First-principles data

Crystal & Symmetry & Case & Method & Remark & Result \\
\hline
*RuH$_{2}$ + *H → *RuH + *H$_{2}$ on Ru(0001) & - & - & rev-vdW-DF2 & this method puts whole depositions too far uphill & reaction energy with each species adsorbed separately 0.57 eV \\
CuMg$_{2}$ & Fddd & (011)-oriented top face, current lying in the (011) plane and normal to [100], single-crystalline, specularity p = 0, setting with a < b < c & r2SCAN + a Boltzmann size-effect model & not checked against measurements; its bulk resistivity comes from a calculation that missed its lab check & resistivity of a 5 nm wide square wire at 295 K 36.8 uOhm cm; resistivity of a 10 nm wide square wire at 295 K 22.5 uOhm cm; resistivity of a 20 nm wide square wire at 295 K 15.0 uOhm cm \\
OH-terminated amorphous InGaZnO$_{4}$ (6.9 OH nm⁻²) & - & reaction OH* + aniline → NHPh* + H2O, 1.16 nm² slab cell, gas phase at 10 Pa & transition-state theory on HSE06-D3(BJ)//r2SCAN+rVV10 & r2SCAN+rVV10 missed its lab check on sticking probabilities; one patch of a glass that a learned potential made; other bonds change too; the slab has a lower form & base-10 logarithm of the per-site net rate in s⁻¹ at 150 °C, assuming no competing reactions 1.6; base-10 logarithm of the per-site net rate in s⁻¹ at 250 °C, assuming no competing reactions 1.8; base-10 logarithm of the per-site net rate in s⁻¹ at 350 °C, assuming no competing reactions 1.8; base-10 logarithm of the per-site net rate in s⁻¹ at 450 °C, assuming no competing reactions 1.8 \\
bare Si(001)-2×1 slab with Ge substituted for all Si in the three topmost layers & - & reaction SiH3CH3(g) → SiH2CH3* + H* (dissociative adsorption) at the two atoms of one dimer (bare Ge and bare Ge), periodic surface cell, 2.36 nm² & transition-state theory on rev-vdW-DF2//r2SCAN+rVV10 & r2SCAN+rVV10 missed its lab check on barriers & log10 of the rate constant in s⁻¹ from the adsorbed state at 800 °C 9.5; log10 of the rate constant in s⁻¹ from the adsorbed state at 1000 °C 10.0 \\
SiMe4 adsorbed on bare AlN(10-10) & - & molecular adsorption, coverage 1.08 nm⁻² & ωB97M-V//r2SCAN+rVV10 & not checked against measurements; at best metastable, as a reacted form is lower in r2SCAN+rVV10 & adsorption energy, negative when adsorption is favourable -1.02 eV \\
a shorted capacitor of polar (Pca21) HfO2 (001) between RhAl(110) electrodes & - & 8 cation planes thick, CsCl-type RhAl strained to fit the film, abrupt single-domain model, polarization counted from cubic fluorite & PBEsol on r2SCAN+rVV10 geometries & not checked against measurements & internal electric field along the film normal (positive along the polarization) 2.0 MV/cm \\
clean (111) facet of Cu & - & reaction HfCp(NMe2)3 → C11H22HfN3* + H* (by C-H scission; HfCp(NMe2)3 = (cyclopentadienyl)tris(dimethylamido)hafnium) at a full inhibitor layer of CF3COOH (bound by CF3COOH → C2O2F3* + ½ H2; 6.1 per nm²), less one molecule per cell,, simulation cell cross-section 1.48 nm² & r2SCAN+rVV10 & not checked against measurements; an unconfirmed saddle; the adsorbed precursor is ionized, so this holds only at about one per cell; the inhibitors move aside, over an unknown barrier & activation energy from the adsorbed state 0.88 eV \\
the gas-phase dissociative electron attachment e⁻ + nPrSH → C2H5⁻ + CH2SH & - & parent molecule: 1-propanethiol & PBE0-D3(BJ)//ωB97X-D3(BJ) & not checked against measurements & E$_{th}$ (thermochemical, 0 K) 3.74 eV \\
amorphous Al$_{2}$SiO$_{5}$ with one added Na atom & - & q = +1, mean over supercells & RPA on r2SCAN's orbitals & not checked against measurements; a learned potential made the glass; from 1 of 2 cells & shift relative to r2SCAN in the migration barrier over 10 Å from the lowest site -0.02 eV \\
alpha-quartz SiO$_{2}$ & - & substitutional Sc on the Si site, spin-polarized, total moment 2 μB at charge state +1 and 1 μB at charge state 0, not the lowest-energy structure but a metastable one at charge state +1 & DD-r2SCAN & the same atoms are lower as another defect; such barriers missed their lab check, and real ones can be far lower & Marcus barrier height for hole trapping at the defect with charge 0 0.04 eV \\
the gas-phase dissociative electron attachment e⁻ + SbCl3(PH3) → SbCl2(PH3) + Cl⁻ & - & - & CCSD(T)//ωB97X-D3(BJ) & not checked against measurements & E$_{th}$ (thermochemical, 0 K) -0.16 eV \\
the aqueous cleavage of the Si-O bond of Si(OH)F2-OSiH3 (a cluster model of SiO2) by HF with acetic acid & - & 3 further explicit waters, etchant at 1 mol/L, its parts already together, associative path & r2SCAN-D4/SMD//B3LYP-D4 & this method missed its lab check; no saddle was found, so a constrained structure stands in for it; in ωB97M-V/SMD it lies below a neighboring minimum, so is no barrier from that side & G(TS3, Si-O breaking) − ΣG(isolated reactants) at 25 °C 17.5 kJ mol⁻¹ \\
reaction PF$_{2}$(a) → PF(a) + F(a) on RhSi(011) in the MnP structure with Si termination (axes b < a < c) & - & - & r2SCAN+rVV10//rev-vdW-DF2 & the same calculation in rev-vdW-DF2 missed its lab check & activation barrier relative to the adsorbed reactant 0.39 eV \\
attack of aqueous HF$_{2}$⁻ on the SiGe cluster model Ge(SiH$_{3}$)$_{2}$(OH)-GeH$_{3}$ with cleavage of the Ge–Ge bond & - & 3 additional explicit water molecules, 1 M etchant, direct pathway without adduct formation & r2SCAN-D4/SMD//B3LYP-D4 & this method missed its lab check; in ωB97M-V/SMD it lies below a neighboring minimum, so is no barrier from that side & relative Gibbs energy of the third transition state (hydrogen transfer, 25 °C, separated reactants = 0) 109.6 kJ mol⁻¹ \\
shorted PbTiO$_{3}$ FeCAP (P4mm phase, (001) orientation) with SrO-terminated SrRuO$_{3}$(001) on both sides & - & 25 cation planes thick, ending in TiO2, cubic perovskite SrRuO3 strained to fit the film, abrupt single-domain model, planes counted from the interface that the polarization points away from & r2SCAN+rVV10 & not checked against measurements & average atoms-in-molecules (AIM) charge per cation in cation layer 1 2.30 e; average atoms-in-molecules (AIM) charge per cation in cation layer 2 1.44 e; average atoms-in-molecules (AIM) charge per cation in cation layer 3 2.31 e; average atoms-in-molecules (AIM) charge per cation in cation layer 4 1.44 e; average atoms-in-molecules (AIM) charge per cation in cation layer 5 2.31 e; average atoms-in-molecules (AIM) charge per cation in cation layer 6 1.44 e \\
bare Si(100), with buckled dimers (p(2×2)) & - & Cl atom (in ClMoO2; bonded to Mo) of the adsorbed product of the step MoO2Cl2 → MoO2Cl* + Cl*, coverage 0.85 per nm² & r2SCAN+rVV10 & the product may have lower forms & d(Cl–Mo) 2.29 Å; height above the topmost non-hydrogen atom of the adsorbate-free surface 1.4 Å \\
the Σ13 (320)[001] symmetric tilt grain boundary in fcc Rh & - & - & PBEsol + Landauer transport & the same calculation in r2SCAN missed its lab check & specific resistance (resistance × area) 0.249 fΩ m²; mean reflection coefficient for electrons 36.7 %; area-normalized Landauer conductance 1.474 ×10¹⁵ S/m² \\
aqueous Si(OSiH$_{3}$)$_{3}$-OSiH$_{3}$ + HF reaction (Si–O cleavage, SiO$_{2}$ cluster model) & - & 3 additional explicit H₂O, etchant at 1 mol L⁻¹, associative reaction path & ωB97M-V/SMD//B3LYP-D4 & this method missed its lab check & gas-phase ΔE$_{el}$ part of the activation Gibbs energy at 25 °C 17.8 kJ mol⁻¹; continuum solvation contribution to the Gibbs energy of activation at 25 °C -28.0 kJ mol⁻¹; ZPE correction to the activation free energy at 25 °C 10.3 kJ mol⁻¹; thermal enthalpy contribution to the Gibbs free energy of activation at 25 °C -4.7 kJ mol⁻¹; entropy term (-TΔS) of the free energy barrier at 25 °C 69.7 kJ mol⁻¹ \\
gas-phase reaction TaI3 → TaI2 + I & - & - & rev-vdW-DF2//PBE0-D3(BJ) & not checked against measurements; a ground state's spin is unsure & 298 K enthalpy of reaction 327.6 kJ mol⁻¹ \\
HNMe2 adsorbed on bare GaAs(110) & - & coverage 0.74 per nm², intact & r2SCAN+rVV10 & - & shortest bond from adsorbate N to surface Ga 2.13 Å; largest-magnitude change in C-N bond length on adsorption (signed) 0.023 Å; largest-magnitude change in C-H bond length on adsorption (signed) -0.011 Å; largest-magnitude change in N-H bond length on adsorption (signed) 0.011 Å \\
N at the Σ9 (114)[1-10] symmetric tilt grain boundary in bcc Mo & - & 1.19 solute atoms per nm² & DFT (PBEsol) & the same calculation in r2SCAN missed its lab check & energy change on moving the solute from its most stable bulk Mo site to the most stable segregation site (negative if bound) -2.26 eV \\
amorphous In-Ga-Zn oxide (In:Ga:Zn = 3:1:2) & - & O atom (of a hydroxyl; neighbours In at 2.12 Å (which has 5 O), In at 2.14 Å (5 O); H at 0.981 Å; 0.98 Å from the defect) at interstitial H (charge +1; as a hydroxyl; nearest metals In at 2.6 Å, In at 2.7 Å, In at 2.7 Å, Zn at 2.9 Å and Ga at 3.0 Å) & r2SCAN ΔSCF & a learned potential made the glass; the structure isn't a minimum in HSE06; without the cell's charged background, about 0.2 eV higher per unit of positive charge & ΔE$_{B}$(O 1s) with respect to the pristine-film O average 1.43 eV \\
activated complex of the insertion SiCl(CH$_{3}$)$_{3}$(g) + SiH$_{2}$(g) → CH$_{3}$SiH$_{2}$SiCl(CH$_{3}$)CH$_{3}$(g) & - & on the S = 0 spin surface & ωB97X-D3(BJ) & - & Si···C separation in the bond undergoing cleavage 2.14 Å; MBO(Si–C) for the breaking bond 0.60; forming Si–Si bond length 2.34 Å; Mayer BO (Si-Si, forming) 0.82; r(Si–C) for the bond being formed 2.16 Å; forming-bond Si-C Mayer BO 0.60 \\
monoclinic HfO$_{2}$ & - & La-vacancy pair (La$_{\mathrm{Hf}}$–V$_{\mathrm{O}}$), charge 0, spin 1/2, on the O site with 3 Hf at a mean 2.08 Å, about C1 symmetry, nucleus: Hf with 6 O at 2.06 to 2.17 Å, with the most spin & r2SCAN on HSE06 geometries & - & N↑ − N↓ in the atom's Voronoi cell 0.235 electrons \\
the reaction Al(C2H5)(EtCp)* → Al(C2H5)* + (EtCp)* on Al/Co-terminated CoAl(110) & - & - & rev-vdW-DF2 & this method missed its lab check; the program warned about an electronic state; the saddle has no imaginary mode on a rigid slab & activation barrier relative to the adsorbed reactant 0.52 eV \\
rutile (TiO$_{2}$) & - & substitutional Fe on the Ti site, charge -2, spin 2, about D2h symmetry & PBEsol on HSE06 geometries & - & net spin magnetization summed over all Fe sites 3.55 electrons; net spin magnetization summed over all O sites 0.38 electrons; net spin magnetization summed over all Ti sites 0.07 electrons \\
clean (110) facet of W & - & reaction HfCp(NMe2)3 → C11H22HfN3* + H* (by C-H scission; HfCp(NMe2)3 = (cyclopentadienyl)tris(dimethylamido)hafnium) at a full inhibitor layer of pyridine (bound by pyridine → C5H4N* + ½ H2; 4.7 per nm²), less one molecule per cell,, simulation cell cross-section 1.48 nm² & r2SCAN+rVV10 & not checked against measurements; a product has no bond to the surface, and might desorb; the inhibitors move aside, over an unknown barrier & energy change of reaction from isolated reactants to adsorbed products -0.43 eV \\
polar orthorhombic (Pca21) HfO2 with Mg on 3.12% of the cation sites and compensating vacancies on 1.56% of the O sites & - & (111) film at -2% biaxial strain, one quasi-random Hf31MgO63 cell, single domain, axis 1 the long one and 3 along the polarization as counted from fluorite & DFT-LDA & not checked against measurements & elastic tensor component C$_{44}$ 92 GPa; elastic tensor component C$_{55}$ 100 GPa; elastic tensor component C$_{66}$ 139 GPa \\
InGaZnO4 (R3m) with Sn on 11.1% of the Ga sites (1.4×10²¹ cm⁻³) & - & crystal with Ga and Zn in separate layers, periodic array of neutral dopants, at the undoped r2SCAN lattice, no spin-orbit coupling & r2SCAN meta-GGA & the same calculation in HSE06 missed its lab check & increase in the optical gap ΔE$_{g}$,opt (undoped host, rigid bands, equal electron density) 1.350 eV; m*$_{opt}$ (undoped host, rigid bands, same electron concentration) 0.467 m_0; unscreened free-carrier plasma energy from rigid filling of the undoped host's conduction bands to the same electron concentration 2.01 eV \\
MnP-type NiSi(010) / 4 atomic planes of hcp Ti(0001) / bcc W(110) junction & - & stacking sequence from the bottom, 3:12:13 surface-cell match, coherency strain at most 2.9%, relative azimuthal rotation of close-packed rows between neighbours 13° then 0° & r2SCAN meta-GGA & an idealized interface & vertical distance between the facing atomic planes of Ti and the W above it 2.33 Å; shortest titanium–tungsten distance between the titanium and the tungsten on top of it 2.68 Å \\
gas-phase dissociative ionization e⁻ + InMe(Me-amd) → In(Me-amd) + CH3⁺ + 2 e⁻ & - & Me-amd: N,N'-dimethylacetamidinato & ωB97M-V//ωB97X-D3(BJ) & not checked against measurements & E$_{th}$ (thermochemical, 0 K) 10.67 eV \\
regular Ga-O bond near the a-HfO$_{2}$/a-InGa$_{3}$Zn$_{2}$O$_{8}$ interface & - & 1.6 Å into the amorphous InGa3Zn2O8 from interface 2, total charge 0, reaction: among the atoms of Ga-O + H2, a step that breaks Ga-O, In-O, In-O, Hf-O, Hf-H and H-H and forms In-H, O-Hf and O-H & RPBE & one path at one site in one model; a more direct path may be much lower; the products have a lower arrangement; not checked against measurements & reverse barrier 0.12 eV \\